Crystal; Space group; System; experiment; Method; Remark; Result
coherent epitaxial Si0.75Ge0.25 film on Si(001); -; "Si atom (bonded to 3 Si at 2.35 to 2.50 Å; 2.0 Å from the defect's centre; 7.6 Å into the Si0.75Ge0.25 from the other interface) at a Si vacancy (charge -1; spin moment 1 μB; 7.6 Å into the Si0.75Ge0.25 from the interface) in a stack"; -; r2SCAN ΔSCF on HSE06 geometries; "atoms' shifts narrowly missed their lab check; one small model of the interface; the mean of any spin-split line; includes a move of the unpaired electrons, which photoemission may not show; the frozen core made Si's shifts 12% too large in test molecules"; core-level Si 2p binding-energy shift (relative to the mean line inside the Si0.75Ge0.25 without the defect) -0.37 eV
layer of atomic F on the Ru(10-10) surface; -; 10.1 F/nm²; -; rev-vdW-DF2; this method missed its lab check on pure metals; mean adsorption energy per F atom (F taken from gaseous HF minus ½ H2, negative if exothermic) -0.42 eV
Pt2Al3; P-3m1; free-standing 1.48 nm thick (01-12) film, 21 atomic layers; -; DFT (r2SCAN); -; "relaxed interlayer spacing (layers 1 and 2 from the top) 0.012 Å; relaxed interlayer spacing (layers 2 and 3 from the top) 0.311 Å; relaxed interlayer spacing (layers 3 and 4 from the top) 1.741 Å"
TaN; P-62m; ε-phase structure; a = 5.191, c = 2.906 Å (ε, hexagonal); DFT (r2SCAN); -; "lattice constant a 5.201 Å; lattice constant c 2.909 Å"
the gas-phase ligand exchange Al(CH3CH(CH3)O)(CH3)2 + GeH4 → AlH(CH3CH(CH3)O)(CH3) + GeH3CH3; -; -; -; ωB97M-V//ωB97X-D3(BJ); not checked against measurements; "reaction enthalpy at 298 K 17.8 kJ/mol; Gibbs energy of reaction at 100 °C and 1 bar 18.1 kJ/mol; Gibbs energy of reaction at 200 °C and 1 bar 17.7 kJ/mol; Gibbs energy of reaction at 300 °C and 1 bar 17.3 kJ/mol; Gibbs energy of reaction at 400 °C and 1 bar 16.8 kJ/mol"
4H-SiC; -; gold interstitial defect, 4H polytype, charge 0, spin 1/2, about C1 symmetry, nucleus: Si with 4 C at 1.85 to 1.91 Å and 1 Si at 2.45 Å, 2.45 Å from the atom with the most spin; -; hybrid DFT (HSE06); "this charge is never the stable one; the isotropic part lacks core polarization"; "isotropic ²⁹Si hyperfine coupling a -23.3 MHz; axial ²⁹Si hyperfine coupling b (A∥ = a + 2b) -0.24 MHz"
amorphous GaZnO_x (Ga/Zn = 2/1); -; "O atom (bonded to 2 Ga and 1 Zn; to 2 Ga without the defect; 3.09 Å from the defect) at an O vacancy holding one H (charge -1; as H on metal; the missing O was bonded to 3 Ga; nearest metals Ga at 1.5 Å, Ga at 2.0 Å, Zn at 2.7 Å, Ga at 2.8 Å and Zn at 3.4 Å)"; -; DFT (r2SCAN); "not checked against measurements; a learned potential made the glass; metals trap two of the electrons; without the cell's charged background, about 0.2 eV higher per unit of positive charge; with the core hole its sign may differ"; "initial-state O 1s binding-energy shift (relative to its element's mean in the defect-free film) -0.32 eV; initial-state O 1s binding-energy shift (relative to the same atom without the defect) 0.05 eV"
regular Si–Si bond carrying 2 additional H atoms, near the SiO2/Si-strained Si0.75Ge0.25(001) interface; -; in the Si0.75Ge0.25, 1.6 Å away from interface 1; -; HISS; "one site in one model; shallow levels aren't counted; includes a wider rearrangement of the stack; its depth differs with its charge"; stable charge across the gap of Si0.75Ge0.25 0.00 e
OH-terminated α-cristobalite SiO2(101) with 4.9 single Si-OH groups per nm²; -; "band of the rock of CH3 bonded to Hf (the higher in wavenumber of 2 such; one mode per cell) at the reacting site after the step O-H* + Hf(MeCp)2Me(OMe) → O-Hf(MeCp)2Me* + MeOH, 1.6 nm² supercell"; -; DFT-PBEsol; "not checked against measurements; the product may have lower forms; rough, from few k-points"; infrared intensity (per cell, summed over both in-plane directions) 21 km/mol
cubic Y2O3; Ia-3, no. 206; interstitial phosphorus (P(i)) diffusion, path: the lowest for long-range travel, charge -1; -; hybrid DFT (HSE06); "a rival form or path lies close; not checked against measurements"; "migration volume (positive if pressure raises the barrier) 4.0 Å³; slope of the migration barrier with tensile biaxial strain in the (001) plane (minimum over orientations) -129 meV/%; slope of the migration barrier with tensile biaxial strain in the (001) plane (maximum over orientations) 10 meV/%; slope of the migration barrier with tensile strain under uniaxial stress along [110] (minimum over orientations) -111 meV/%; slope of the migration barrier with tensile strain under uniaxial stress along [110] (maximum over orientations) 74 meV/%"
h-BN; -; nitrogen on the boron site complexed with boron on the nitrogen site, at the measured lattice, charge -1, spin 1/2, about C1 symmetry, nucleus: B with 3 N at 1.44 to 1.48 Å, 4.03 Å from the atom with the most spin; -; hybrid DFT (HSE06); this charge is never the stable one; "quadrupole coupling eQVzz/h of ¹¹B 3.27 MHz; field-gradient asymmetry η 0.19; net spin on the atom (in its Voronoi cell) 0.049 electrons; net s spin on the atom (in its PAW sphere) 0.002 electrons; net p spin on the atom (in its PAW sphere) 0.029 electrons"
a single Hf adatom at a close-packed step of Ir(100); -; -; -; DFT-PBEsol; -; energy at the step's foot relative to the terrace -0.444 eV